Calculated properties

the gas-phase dissociation CHF2CF2CHF2 → CHF2CF2 + CHF2, parent molecule: 1,1,2,2,3,3-hexafluoropropane by B2GP-PLYP-D3(BJ)//ωB97X-D3(BJ) (remark: not checked against measurements) -> bond cleavage energy at 0 K 3.83 eV
3-atom W cluster adsorbed on H-passivated Ge(100)-2×1, one H bonded to every dimer atom, energetically lowest form found, including reactive binding to the surface by r²SCAN+rVV10 (remark: may include a change of the surface itself; it reacts with the surface, and a lower structure may well be missing) -> minimum intra-cluster W-W bond length 2.45 Å, minimum distance to surface H atoms 1.70 Å, total Bader charge of the cluster 2.58 e, net Hirshfeld spin moment of the cluster 0.0 Bohr magnetons, metal–support adhesion energy of the whole cluster, with the free cluster held in its adsorbed shape (positive if bound) 10.77 eV
non-crystalline InGaZnO₄, Zn atom (bonded to 4 O; 2.84 Å from the defect) at an O vacancy (charge 0; the missing O was bonded to 1 In, 1 Ga and 2 Zn; nearest metals In at 1.7 Å, Ga at 1.7 Å, Zn at 2.4 Å, Zn at 2.8 Å and In at 3.6 Å) by HSE06 on r²SCAN geometries (remark: such values missed their lab check; a learned potential made the glass) -> ⁶⁷Zn quadrupole coupling constant (C_Q) 27.6 MHz
an isolated pair of neutral Ti and Sb atoms, lowest electronic state found, head-on collision, by centre-of-mass energy by scalar-relativistic LDA (remark: not checked against measurements) -> minimum interatomic separation R_min in a collision at 1 eV 1.864 Å, minimum interatomic separation R_min in a collision at 3 eV 1.792 Å, minimum interatomic separation R_min in a collision at 10 eV 1.627 Å, minimum interatomic separation R_min in a collision at 30 eV 1.399 Å, minimum interatomic separation R_min in a collision at 100 eV 1.120 Å, minimum interatomic separation R_min in a collision at 300 eV 0.850 Å
the reaction CNC(CH3)NC* → CNC(CH2)NC* + H* on Rh(111) by harmonic transition-state theory on RPBE//rev-vdW-DF2 -> log10 of the rate constant of the forward reaction in s⁻¹ at 200 °C -7.2, log10 of the rate constant of the forward reaction in s⁻¹ at 300 °C -3.9, log10 of the rate constant of the forward reaction in s⁻¹ at 400 °C -1.5, 300 °C reverse rate constant per site at unit coverages, log10(k/s⁻¹) 3.0
bare copper(111), H2O adsorbed on a full inhibitor layer of acetylacetone (enol) (bound by Hacac → C5H7O2* + ½ H2; 2.7 per nm²), 1.48 nm² supercell by rev-vdW-DF2//r²SCAN+rVV10 (remark: r2SCAN+rVV10 missed its lab check on layers' densities and losses; includes a rearrangement of the surface) -> molecular E_ads, negative for exothermic adsorption -0.67 eV
LaNiIn in P6̄2m, no. 189, r2SCAN-relaxed structure by r²SCAN with spin–orbit coupling -> mean Fermi velocity v_F 3.40 ×10⁵ m/s
AlN(0001) with 75% of the top-layer Al atoms terminated by NH₂ and 25% by NH₃, etch step *Al + *NH2 + HF(g) → *Al-F + NH3(g) (HF turning NH2 into NH3), 1.00 nm² surface cell by HSE06-D3(BJ)//r²SCAN+rVV10 (remark: not checked against measurements; includes a rearrangement after desorption; the polar slab has an unscreened field) -> desorption energy of the gas-phase product -1.19 eV
loss of I⁻ from CClBrI₂ on gas-phase electron attachment to leave neutral CClBrI by PBE0-D3(BJ)//ωB97X-D3(BJ) (remark: not checked against measurements) -> thermochemical onset at 0 K -1.44 eV
Bi_6 cluster on monolayer WSe₂, lowest-energy non-flat-lying structure by r²SCAN+rVV10 -> minimum intra-cluster Bi-Bi bond length 3.01 Å, minimum distance to surface Se atoms 3.71 Å, total Bader charge of the cluster 0.17 e, net Hirshfeld spin moment of the cluster 0.0 Bohr magnetons, metal–support adhesion energy of the whole cluster, with the free cluster held in its adsorbed shape (positive if bound) 1.00 eV
the gas-phase dissociative electron attachment e⁻ + ZrHCl → ZrCl⁻ + H by ωB97M-V//ωB97X-D3(BJ) (remark: not checked against measurements) -> thermochemical onset at 0 K 2.00 eV
gas-phase reaction BMe2(dmp) → BMe2 + dmp, dmp: 3-dimethylaminopropyl by PBE0-D3(BJ) -> B-C bond length to the leaving ligand in the reactant 1.636 Å, B-N bond length to the leaving ligand in the reactant 1.704 Å, Σ(Wiberg-Mayer bond orders) to the leaving ligand 1.56, q_Bader(LG), reactant (LG = leaving group) -0.58 e, vertical electronic dissociation energy (unrelaxed fragments) 594 kJ/mol
conversion of hexafluoroacetylacetonate and HCOOH to hexafluoroacetylacetone (enol) and HCOO on ruthenium (0001) (all species adsorbed), Hhfac: hexafluoroacetylacetone (enol), hfac: hexafluoroacetylacetonate by harmonic transition-state theory on rev-vdW-DF2 (remark: this method missed its lab check on barriers; a lower minimum lies just before the saddle) -> log10 of the forward reaction rate per site in s⁻¹ at unit coverages and 200 °C 11.7, log10 of the forward reaction rate per site in s⁻¹ at unit coverages and 300 °C 11.8, log10 of the forward reaction rate per site in s⁻¹ at unit coverages and 400 °C 11.9
180° domain wall on the (112̄0) plane in wurtzite CdSe, IDB with armchair geometry by r²SCAN+rVV10 (remark: this method missed its lab check) -> normal expansion at the domain wall, δ_⊥ 13 pm
amorphous In2O3, H atom (neighbours In at 1.90 Å (which has 5 O), In at 2.03 Å (6 O); nearest O at 2.45 and 2.52 Å) at interstitial H (charge -1; as H on metal; nearest metals In at 1.9 Å, In at 2.0 Å, In at 2.8 Å, In at 2.8 Å and In at 3.3 Å) by LAK on r²SCAN geometries (remark: such values missed their lab check, which had only other elements; a learned potential made the glass; usually not the lowest form at this charge) -> ²H quadrupole coupling constant C_Q 0.048 MHz, η_Q 0.28
oxygen interstitial defect in amorphous In-Ga-Zn oxide of metal composition In:Ga:Zn = 3:2:1, site relaxing to a peroxide at q = 0, d(O–In) = 2.13, 2.27 Å on the first O and 2.23, 2.25, 2.34 Å on the second by DFT (r2SCAN) (remark: a learned potential made the glass; not checked against measurements, and a related check on crystals missed; one site in one model) -> (0/2-) CTL above the VBM 0.53 eV
gaseous WF5(SMe)⁻, doublet, anion of: pentafluoro(methanethiolato)tungsten by ωB97X-D3(BJ) -> largest angle subtended at W by F and S 179 degrees
gaseous SiF3(NEt2)⁻, doublet, anion of: (diethylamino)trifluorosilane by ωB97X-D3(BJ) (remark: the ion is at best metastable) -> highest Hirshfeld atomic spin density on any F atom 0.10, Hirshfeld spin population on the NEt2 ligand 0.07
amorphous SiO₂ surface bearing 4.1 OH groups per nm², reaction O-H* + (O)2HfCl2* → (O)3HfCl* + HCl (later ligand exchange; following O-H* + HfCl4 → O-HfCl3* + HCl and then O-H* + O-HfCl3* → (O)2HfCl2* + HCl; the grafted Hf is bonded to two O and one OH of the surface), 1.45 nm² surface cell by RPBE//r²SCAN+rVV10 (remark: not checked against measurements; one patch of a glass that a learned potential made) -> overall reaction energy, products separated 0.86 eV, pre-desorption reaction energy (to adsorbed products) 0.65 eV, desorption energy of the gaseous product 0.20 eV
HfO2 in Pca21, Cu on Hf's site by DFT (r2SCAN) -> Cu–O nearest-neighbour bond length for charge +4 1.80 Å, Cu off-site displacement, q = +4 1.05 Å, Cu–O nearest-neighbour bond length for charge +3 1.81 Å, Cu off-site displacement, q = +3 0.98 Å, Cu–O nearest-neighbour bond length for charge +1 1.92 Å, Cu off-site displacement, q = +1 0.43 Å
reaction Ru(tmm)* → Ru(CH2C(CH)CH2)* + H* on Ru/Si-terminated CsCl-type RuSi(110), tmm: trimethylenemethane by RPBE//rev-vdW-DF2 -> transition-state energy relative to the adsorbed reactant 1.24 eV
reaction cyclo[CH2CH2CHCHCH]* → CpH* + H* on Si-terminated hexagonal MoSi2(10-11) by harmonic transition-state theory on RPBE//rev-vdW-DF2 -> log10 of the rate constant of the forward reaction in s⁻¹ at 200 °C 6.2, log10 of the rate constant of the forward reaction in s⁻¹ at 300 °C 7.6, log10 of the rate constant of the forward reaction in s⁻¹ at 400 °C 8.6, 300 °C reverse rate constant per site at unit coverages, log10(k/s⁻¹) 2.4
dissociative attachment of a free electron to ClNO₂ (gas phase, products NO₂⁻ and Cl) by r²SCAN-D4//ωB97X-D3(BJ) (remark: not checked against measurements) -> thermochemical onset at 0 K -0.34 eV
the reaction C2H2* → 2 CH* on Al-terminated Al3Ti(110) by rev-vdW-DF2 -> stretched C–C distance of the dissociating bond in the transition state 2.08 Å, modulus of the imaginary harmonic frequency of the transition structure on a rigid slab 299 cm-1, q_ads(TS), net Bader charge -3.06 e, ZPVE correction to the forward barrier height -0.09 eV
organosilicate glass (SiCOH) with two methyl groups to three Si (modelled as Si27C18O45H54), one CO2 molecule, at one cell's bottleneck, centred 1.94 Å from the nearest atom of the undisturbed glass, closest contact O to H 2.41 Å, at the transition state by r²SCAN+rVV10 (remark: the glass is a bond-switching model; what the saddle joins is unconfirmed; the top is approximate, as no saddle converged) -> highest harmonic vibrational wavenumber of the guest in the rigid glass 2400 cm-1, 2nd highest guest harmonic frequency in the frozen-host approximation 1350 cm-1, ω_harm of the guest (3rd highest mode, fixed host) 640 cm-1, ω_harm of the guest (4th highest mode, fixed host) 630 cm-1, ω_harm of the guest (5th highest mode, fixed host) 120 cm-1, ω_harm of the guest (6th highest mode, fixed host) 80 cm-1
amorphous WO₃ surface bearing 4.1 OH groups per square nanometer, a model of the native oxide on W metal, trichloro(cyclopentadienyl)hafnium adsorbed, 1.46 nm² supercell by HSE06-D3(BJ)//r²SCAN+rVV10 (remark: not checked against measurements; one patch of a glass that a learned potential made) -> molecular E_ads, negative for exothermic adsorption -1.34 eV
Al(CH₃)₂ClF* dissociation into Al(CH₃)ClF* and CH₃* on the Al/Ir-terminated IrAl(110) surface by RPBE//rev-vdW-DF2 (remark: the saddle has no imaginary mode on a rigid slab; the barrier may be too low, as DFT didn't follow the whole path; the top lies below the separated reactants or products) -> transition-state energy relative to the adsorbed reactant -0.01 eV
amorphous indium gallium zinc oxide with an atomic ratio of In:Ga:Zn = 2:1:2, O atom (neighbours Zn at 2.00 Å (which has 4 O), Zn at 2.03 Å (4 O), In at 2.08 Å (4 O), In at 2.20 Å (5 O); 2.93 Å from the defect) at an O vacancy (charge 0; the missing O was bonded to 2 In and 2 Zn; nearest metals Zn at 1.8 Å, In at 1.9 Å, Zn at 2.2 Å, In at 2.5 Å and In at 2.9 Å) by LAK with a full core hole on r²SCAN geometries (remark: such values missed their lab check; a learned potential made the glass; it may ionize in a larger cell) -> O K-edge absorption onset shift relative to the same atom without the defect 0.36 eV, O K-edge XAS spectral centroid relative to that of the same atom in the absence of the defect 0.11 eV
gaseous CoOCl, name: chlorooxocobalt by B2GP-PLYP-D3(BJ)//ωB97X-D3(BJ) (remark: not checked against measurements) -> vertical first electron affinity 2.52 eV, adiabatic electron affinity (EA_a) 2.53 eV, VDE of the anion 2.60 eV
Cu₂O(100) slab with 5.6 bridge-bonded OH per nm² (native Cu oxide model), TiCl4 adsorbed, 1.43 nm² surface unit cell, gas-phase pressure of 10 Pa by transition-state theory on HSE06-D3(BJ)//r²SCAN+rVV10 (remark: not checked against measurements; includes a rearrangement of the surface) -> log10(equilibrium coverage) of the molecularly adsorbed species at 250 °C, as a fraction of sites and with reactions neglected -1.3
Ir(111), with a quarter layer of O in fcc hollows (2×2), surface Ir atom (bonded to 9 Ir, and to C and Co of the adsorbate; 1.1 Å below the adsorbate-free surface's top heavy atom; one of 2 alike) beside reacted dicobalt hexacarbonyl tert-butylacetylene (split into C10H10Co2O4 (on Ir), CO (on Ir and O) and CO2 (with O from the slab, with no bond to the surface)), coverage 0.98 per nm² by RPBE ΔSCF on r²SCAN+rVV10 geometries (remark: its lab check passed, but had no case like this; other products may be lower) -> Ir 4f7/2 core-level binding energy (CLBE, Fermi-level reference, aligned to one measured peak) 60.66 eV, iridium 4f7/2 core-electron binding energy shift (ΔCEBE) from the same level in the substrate -0.15 eV
bare molybdenum(110), tricarbonyl(trimethylenemethane)ruthenium adsorbed on a full inhibitor layer of butylphosphonic acid (bound by BuPO3H2 → PC4H10O3* + ½ H2; 5.9 per nm²), 1.54 nm² surface unit cell, gas-phase pressure of 10 Pa by transition-state theory on r²SCAN+rVV10 (remark: not checked against measurements; with estimated vibrations) -> log10(equilibrium coverage) of the molecularly adsorbed species at 250 °C, as a fraction of sites and with reactions neglected -10.9